Calculated properties

Compound	System	Functional	Remark	Core-level C 1s binding-energy shift (relative to C bonded to 3 H and N in gaseous Hf(NEtMe)4) [eV]
α-cristobalite SiO₂(101) surface with 4.9 NH₂ groups per nm²	C atom (in C9H24HfN3; bonded to 3 H and N; one of 3 alike) of the adsorbed product of the step N-H* + Hf(NEtMe)4 → N-Hf(NEtMe)3* + HNEtMe, areal coverage of 0.61 per square nanometer	HSE06 ΔSCF on r²SCAN+rVV10 geometries	not checked against measurements; one of several forms of this termination; the surface is metastable, as it has a lower form; the product may have lower forms	-1.00